Calculations on Ta5Al in Cmmm with HSE06 yield a density of electronic states g(E) within roughly 0.4 eV on either side of the Fermi level of 0.771 states/eV per atom. With rev-vdW-DF2, we obtain for trigonal W$_2$Ta$_2$S$_7$Se in P3m1, #156 a density of electronic states g(E) within roughly 0.4 eV on either side of the Fermi level of 0.442 states/eV per atom.